The reaction Hf(NMe2)4 → Hf(NMe2)3* + NMe2* (Hf(NMe2)4 = tetrakis(dimethylamido)hafnium) at a full inhibitor layer of acetic acid (bound by AcOH → C2H3O2* + H*; 3.2 per nm²), less one molecule per cell, on clean C54-TiSi2(001) surface (1.57 nm² cell) was studied in optB88-vdW//r2SCAN+rVV10 (remark: not checked against measurements; other bonds change too; the slab has a lower form), where its reaction energy (from the separated reactants to the adsorbed products) equals -0.06 eV. gaseous MoCpMe2⁺ (triplet, cation of: (cyclopentadienyl)dimethylmolybdenum) was studied in ωB97X-D3(BJ) (remark: a ground state's spin is unsure), where its Hirshfeld spin population on each methyl ligand equals 0.04.